Calculated properties

crystal  space group  system  theory  remark  result
MnFe<sub>2</sub>Co<sub>4</sub>Pd<sub>2</sub>  P3m1  -  vdW-DF-C09  -  density of states within about 0.4 eV of the Fermi energy 1.320 states/eV per atom; spin polarisation of the electronic states near the Fermi level -30.90 %; maximum local spin moment 2.660 Bohr magnetons
InAlSb<sub>2</sub>(100)  P-4m2  20.2 Å film  PBEsol+D3  -  conduction band minimum below the vacuum level 3.84 eV
FeB<sub>2</sub>  -  (10-10) film, about 10 Å thick, with Mn for the outermost Fe  r2SCAN+SOC  doubtful  vacuum work function 4.51 eV
δ′-SrSiO3  P21/c  B substituting for Si (site 1 of 2), 1 in 8  PBE0  -  computed largest gap near E<sub>F</sub> 3.681 eV; computed gap between the highest occupied and lowest unoccupied levels 3.445 eV; cell spin magnetic moment 1 Bohr magnetons; maximum local spin moment 0.387 Bohr magnetons
PdNi<sub>3</sub>(010)  C2/m  6.4 Å film  MEAM (force field)  -  surface energy per unit area 1.84 J/m²
ZrGe2Si3N8  Imm2  neutral Ge vacancy, 28-atom cell  RS-DDH  doubtful: the moment doesn't fit the electron count, so bands are partly filled on this k-mesh  computed largest gap near E<sub>F</sub> 1.389 eV; computed gap between the highest occupied and lowest unoccupied levels 0.000 eV; cell spin magnetic moment 0.750 Bohr magnetons; maximum local spin moment 0.541 Bohr magnetons
Ni<sub>4</sub>Co<sub>8</sub>PdPt<sub>3</sub>  P3m1  -  r2SCAN meta-GGA  -  net magnetic moment μ 1.16 μB per atom
Sc<sub>3</sub>Ir<sub>2</sub>In<sub>3</sub>  -  (10-10) film, about 13 Å thick (on the ordered crystal's own axes), with Hf for the outermost Sc  GGA-PBEsol  -  vacuum work function 3.98 eV
TiVCrMn(110)  F-43m  8.2 Å film  r2SCAN meta-GGA  -  vacuum work function 4.68 eV
GeAs<sub>2</sub>  Pbam  sheet, 2 layers  r2SCAN+D3(BJ)  -  conduction band minimum below the vacuum level 4.01 eV
AlN  R3m  neutral vacancy on the aluminum sublattice (site 1 of 5), 70-atom cell, N-rich  r2SCAN+D4  doubtful: it includes the strain energy of another functional's geometry  defect formation energy 6.39 eV
RhPt2Bi4  C2/m  -  GGA-PBEsol  -  heat of formation -0.23 eV per atom
Y<sub>2</sub>CrMnO<sub>6</sub>  P2<sub>1</sub>/c  neutral vacancy on the yttrium sublattice, 40-atom cell  r2SCAN meta-GGA  not the ground state  average outward breathing displacement of the defect's nearest neighbours 0.171 angstrom; maximum displacement of a host atom from its unrelaxed position 0.262 angstrom
Co2Pt3  Fmmm  -  GGA-PBEsol  doubtful: it relaxed to a cell whose proportions differ from the given one's by over 8%  compression modulus 260 GPa
GeTiTe<sub>3</sub>  -  neutral vacancy on the titanium sublattice in a sheet, 30-atom cell  r2SCAN meta-GGA  -  z<sub>max</sub> − z<sub>min</sub> of the atomic positions 3.858 angstrom; average outward breathing displacement of the defect's nearest neighbours 0.209 angstrom; maximum displacement of a host atom from its unrelaxed position 0.239 angstrom
In<sub>2</sub>GaP<sub>2</sub>Sb(100)  I-4m2  8.4 Å film  DFT-LDA  -  conduction band minimum below the vacuum level 4.29 eV
AlAsSiS  -  indium on the aluminum site in a sheet, 1 in 12  GAM  doubtful  conduction band minimum below the vacuum level 3.50 eV
Li<sub>2</sub>CaAg<sub>2</sub>As<sub>2</sub>(10-11)  R-3m  11.2 Å film  HSE06 hybrid DFT  -  IP 3.75 eV
HfPt3S8  C2/m  sheet, 1 layer  DFT-LDA  -  conduction band minimum below the vacuum level 5.40 eV
Ag<sub>4</sub>CuIn<sub>3</sub>(11-20)  P3m1  7.7 Å film  GGA-PBEsol  -  computed band gap 0.00 eV
TiTaMoRh  F-43m  -  PET-OMAD-S (machine-learned potential)  -  VRH shear modulus G 93.86 GPa; Young's modulus E in the Hill approximation 244.6 GPa; elastic stiffness c11 355.0 GPa; elastic stiffness c12 133.1 GPa; elastic stiffness c44 83.91 GPa; ν<sub>H</sub> 0.303
Au<sub>2</sub>AgInSb(11-20)  P3m1  6.4 Å film  MS-PBEl  -  computed band gap 0.00 eV
MoSi2-type Au<sub>2</sub>Al  -  molybdenum on the aluminum site, 1 in 9  HSE06 hybrid DFT  doubtful: it includes the strain energy of another functional's geometry  ΔE<sub>sub</sub> 1.89 eV
IrCoCu2Al6  P3m1, No. 156  Pt_Ir center, 1/4 substitution  r2SCAN meta-GGA  -  density of states within about 0.4 eV of the Fermi energy 0.245 states/eV per atom
RbBe<sub>2</sub>F<sub>5</sub>  C2  -  HSE06 hybrid DFT  -  a-axis lattice constant 8.200 angstrom; cell length b 4.605 angstrom; c 6.349 angstrom
zinc-blende GaN  -  lithium on the gallium site, 1 in 16  r2SCAN meta-GGA  -  cell spin magnetic moment 2 Bohr magnetons; maximum local spin moment 0.288 Bohr magnetons
MoPt<sub>2</sub>Si<sub>3</sub>  Pmc2<sub>1</sub>  tungsten on the molybdenum site, 1 in 4  vdW-DF-cx  -  density of states within about 0.4 eV of the Fermi energy 0.211 states/eV per atom
BaAg<sub>2</sub>BSe<sub>4</sub>(100)  I-42m  6.8 Å film  GGA-PBEsol  -  surface energy per unit area 0.43 J/m²
HfTaPd<sub>6</sub>  P6<sub>3</sub>/mmc  neutral palladium-on-hafnium antisite defect, 32-atom cell, from the pure elements  r2SCAN+D3(BJ)  -  defect formation energy 2.50 eV
monoclinic FeAsO4  P21/c  (010) surface, 12.2 Å film  PBEsol+DMFT  not the ground state  maximum dynamically screened moment of a d shell in the paramagnetic state 4.718 Bohr magnetons; instantaneous d-shell moment (maximum over sites) 4.745 Bohr magnetons
Rb<sub>3</sub>O<sub>4</sub>F(110)  I4/mmm  11.4 Å film  DFT-LDA  -  density of states within about 0.2 eV of the Fermi energy 1.326 states/eV per atom
Ba<sub>3</sub>Pd<sub>2</sub>Ga<sub>2</sub>  Immm  -  r2SCAN+SOC  -  density of states within about 0.2 eV of the Fermi energy 0.585 states/eV per atom